bixbyite In2O3 in Ia-3, F migration by the vacancy mechanism, path: the lowest for long-range travel, on O's site, paired with a vacancy of O, charge +3 / HSE (remark: the pair may not be bound; not checked against measurements) / migration barrier 1.09 eV
Si2 Ti1 in Fddd, Ru diffusion via vacancies, on the Ti sublattice, in a pair with one Ti vacancy, cell setting with a < b < c / optB86b-vdW on r²SCAN geometries (remark: not checked against measurements; an upper bound; activation energies built on it missed their lab check) / migration energy along [011] 4.10 eV / upper limit on the migration energy for diffusion in all three dimensions 4.58 eV / peak energy of the highest impurity–vacancy exchange step, measured from the most strongly bound impurity–vacancy pair 3.93 eV
diffusion of the pair of substitutional Cu and a vacancy on Ti sites along the Σ5 (310)[001] symmetric tilt grain boundary in rock-salt TiN / RPBE (remark: not checked against measurements) / migration energy along [001] 2.63 eV / migration energy along [1-30] 2.84 eV / migration barrier along the easiest direction, referenced to bulk 0.02 eV / migration barrier in the easiest direction minus the bulk's, plus the segregation energy -1.53 eV
MnP-type NiSi in Pnma, Cr migration by the vacancy mechanism, path: the lowest for long-range travel along one line, on Ni's site, paired with a vacancy of Ni / GGA-PBEsol (remark: not checked against measurements) / migration barrier 2.30 eV